First-principles data

formula & space group & case & theory & remark & result \\
\hline
α-Al2O3 & R-3c & Re on Al's site, charge -1, spin 1/2, about C1 symmetry, nucleus: Al with 6 O at 1.85 to 2.00 Å, 3.55 Å from the atom with the most spin & PBEsol on HSE06 geometries & - & ²⁷Al nuclear quadrupole coupling constant (NQCC) -5.13 MHz; spin-up minus spin-down electron count in the atom's Voronoi cell 0.005 electrons \\
wurtzite AlN & P63mc & Au on Al's site, charge +2, spin 1, about C3v symmetry, nucleus: Al with 4 N at 1.86 to 1.92 Å, 1.92 Å from the atom with the most spin, mean of 3 alike & DD-PBE0 on HSE06 geometries & the sign means little, as η is near 1 & ²⁷Al nuclear quadrupole coupling constant (NQCC) 7.24 MHz \\